Q: What does the study of adsorption in BEEF-vdW (on RPBE's structures) give for Zn3Au(0001) [P6_3/mmc]?
A: The σ(E_ads) of OH from the BEEF-vdW ensemble is 0.25 eV, the Bayesian error estimate σ for the adsorption energy of chlorine (BEEF-vdW) is 0.17 eV and the Bayesian error estimate (BEEF-vdW) for the difference in chlorine and OH adsorption energies is 0.16 eV.

Task: estimate the the study of adsorption in BEEF-vdW (on RPBE's structures) result for Zn15Au2Tb2(0001) [R-3m].
Answer: σ(E_ads) of OH from the BEEF-vdW ensemble 0.30 eV, Bayesian error estimate σ for the adsorption energy of chlorine (BEEF-vdW) 0.23 eV and Bayesian error estimate (BEEF-vdW) for the difference in chlorine and OH adsorption energies 0.12 eV

Q: What does the study of adsorption in BEEF-vdW (on RPBE's structures) give for the (11-22) surface of Nb5Ga4 [P63/mcm] (slab: large)?
A: The σ(E_ads) of OH from the BEEF-vdW ensemble is 0.22 eV.

Task: estimate the the study of adsorption in BEEF-vdW (on RPBE's structures) result for GaHfCu2(11-20) [P6_3/mmc].
Answer: σ(E_ads) of OH from the BEEF-vdW ensemble 0.20 eV, Bayesian error estimate σ for the adsorption energy of chlorine (BEEF-vdW) 0.17 eV and Bayesian error estimate (BEEF-vdW) for the difference in chlorine and OH adsorption energies 0.06 eV

Q: What does the study of adsorption in BEEF-vdW (on RPBE's structures) give for Pd5Li3(221) [Cmmm] (slab: large)?
A: The σ(E_ads) of OH from the BEEF-vdW ensemble is 0.28 eV.